DFT results

aminated (001) surface of monoclinic HfO₂ with 3.8 bridging NH₂ and 3.8 bridging OH groups per nm², surface Hf atom (bonded to 5 O and N, and to Cl of the adsorbate; 1.2 Å below the adsorbate-free surface's top heavy atom) beside the adsorbed product of the step N-H* + HfCl4 → N-HfCl3* + HCl, θ = 0.95 nm⁻² by HSE06 ΔSCF on r2SCAN+rVV10 geometries (remark: its lab check passed, but had no case like this; the surface is metastable, as it has a lower form; its calibration, in a metal, may not carry over; the product may have lower forms; less sure for a transition metal in a compound) → Hf 4f7/2 BE (vs. E_vac of the adsorbate-free surface, one-point calibration to experiment) 20.55 eV
Pca2₁ HfO₂ with 6.25% Si on the cation sites, epitaxially strained to the (001) plane of the polar phase at +2% biaxial strain, in its own lowest-energy orientation, single Hf₃₀Si₂O₆₄ SQS by GGA-PBEsol (remark: not checked against measurements) → calculated band-gap energy (counting any defect levels) 4.38 eV
a stack of SiO2 on the polar faces of 4H-SiC, interface 1, the Si face, (0001), of 4H-SiC against SiO2 by HISS (remark: one small model of the interface; the same calculation in HSE06 missed its lab check) → valence band offset (VBM of 4H-SiC less that of amorphous SiO2) 2.56 eV, conduction band offset (CBM of amorphous SiO2 less that of 4H-SiC) 2.30 eV
CCN adsorbed on Ru(0001) by optB88-vdW//rev-vdW-DF2 (remark: the same calculation in rev-vdW-DF2 missed its lab check) → ΔE_form with CH₄, NH₃ and H₂ gases as the energy reference 3.41 eV
pristine am-InGaZnO₄ surface, reacted SiH2Cl2 (split into ClH2Si (on O and Zn) and Cl (on Ga)), θ = 0.86 nm⁻² by r2SCAN on r2SCAN+rVV10 geometries (remark: one small patch, and a learned potential made the glass; other products may be lower) → change in the vacuum energy level from the adsorbate-free to the adsorbate-covered surface -0.37 eV
wurtzite Al0.75Sc0.25N with Ga on 16.7% of the cation sites, (0001) film at -3% biaxial strain, one quasi-random Al28Sc12Ga8N48 cell by r2SCAN meta-GGA (remark: the same calculation in r2SCAN+rVV10 missed its lab check) → electronic dielectric constant in the basal plane 4.92, electronic dielectric constant along [0001] 5.14
C (space group Fd3̄m, #227), (Hᵢ + Cᵢ) complex, charge -1, Cs symmetry, local vibrational mode: the 2nd highest of 7 found about its light atoms by r2SCAN meta-GGA → fractional contribution to the mode kinetic energy from one C neighbor 1.31 Å from the defect's C 0.53, fractional contribution of the defect's carbon atom to the kinetic energy of the mode 0.35, fractional contribution of the defect's hydrogen atom to the kinetic energy of the mode 0.10, fraction of the mode's kinetic energy on a nearby C atom 0.02, angle between ⟨100⟩ and the displacement of the defect C atom 4 °
wurtzite AlN co-doped with Ti on 8.33% of cation sites and C on 8.33% of anion sites, unstressed, disorder represented by a single Al₄₄Ti₄C₄N₄₄ quasirandom cell by HSE06 hybrid DFT (remark: the same calculation in r2SCAN+rVV10 missed its lab check) → squared thickness-mode coupling factor k_t² 9.2 %
AlN (space group F4̄3m, #216), Cd_Al at the (111) intrinsic stacking fault, charge state -1 by r2SCAN (VASP) (remark: not checked against measurements; uncertain by about 0.02 eV from the potential step across the fault) → dopant segregation energy at the site closest to the fault plane, taken from the side of the polar fault with the lower dopant energy, negative values meaning segregation is favored 0.471 eV, dopant segregation energy at the most favorable site near the fault, taken from the side of the polar fault with the lower dopant energy, negative values meaning segregation is favored -0.035 eV
monoclinic ZrO₂(1̄11), hydroxylated (4.5 bridging OH per nm²), reaction HfCpCl3 → Hf(C5H5)Cl2* + Cl* (HfCpCl3 = trichloro(cyclopentadienyl)hafnium), 1.33 nm² of surface per supercell by HSE06-D3(BJ)//r2SCAN+rVV10 (remark: r2SCAN+rVV10 missed its lab check on barriers) → energy of the transition state with respect to the separated reactants -2.50 eV
the reaction Ir(MeCp)(cod)* → Ir(cyclo[C(CH2)CHCHCHCH])(cod)* + H* on Ir(111), cod: 1,5-cyclooctadiene by optB88-vdW//rev-vdW-DF2 (remark: this method puts whole depositions too far uphill) → energy of reaction with all species adsorbed separately -2.68 eV
gas-phase reaction NiCp2 → NiCp + Cp by a collision-limit estimate on ωB97M-V//PBE0-D3(BJ) (remark: not checked against measurements; unsure, as CCSD(T) disagrees) → upper-limit estimate of log10(k∞ / s⁻¹) at T = 200 °C -16.4, upper-limit estimate of log10(k∞ / s⁻¹) at T = 300 °C -10.0, upper-limit estimate of log10(k∞ / s⁻¹) at T = 400 °C -5.5
bare W(100) slab, one impact of a neutral 15 eV He atom, normal incidence, impact parameters 1.63 Å to top-layer W and 1.06 Å to W at depth 1.5 Å, slab at 0 K, depth measured from the topmost host atom, positive inward by r2SCAN molecular dynamics (remark: one trajectory, not a mean) → ΔE_pot at 0.5 fs 0.04 eV, ΔE_pot at 2.9 fs 0.16 eV, ΔE_pot at 5.3 fs 0.46 eV, ΔE_pot at 7.8 fs 1.17 eV, ΔE_pot at 10.4 fs 2.70 eV, ΔE_pot at 13.2 fs 4.64 eV
gaseous OtBu, name: tert-butoxyl radical by binary-encounter-Bethe (BEB) theory on Hartree-Fock orbitals with an ωB97M-V threshold (remark: not checked against measurements) → total ionisation cross section σ_ion for 10 eV electrons 0.0101 Å², total ionisation cross section σ_ion for 12 eV electrons 0.112 Å², total ionisation cross section σ_ion for 15 eV electrons 0.637 Å², total ionisation cross section σ_ion for 20 eV electrons 2.93 Å², total ionisation cross section σ_ion for 30 eV electrons 6.79 Å², total ionisation cross section σ_ion for 50 eV electrons 10.3 Å²
Cr + Ta system (two neutral atoms in free space), most stable electronic state found, E = 0 for the dissociated atoms by scalar-relativistic ωB97M-V (remark: not checked against measurements) → two-body interaction energy at 0.7 Å separation 650.6 eV, two-body interaction energy at 0.8 Å separation 363.4 eV, two-body interaction energy at 0.9 Å separation 207.1 eV
the aqueous cleavage of the Si-O bond of Si(OH)3-OAs(OH)2 (a cluster model of arsenic-doped oxide) by HF2⁻, 3 further explicit waters, etchant at 1 mol/L, associative path by r2SCAN-D4/SMD//B3LYP-D4 (remark: this method missed its lab check; the change with temperature is unreliable) → log10(k_Eyring/s⁻¹) per bond at 80 °C with 1 mol/L etchant 5.4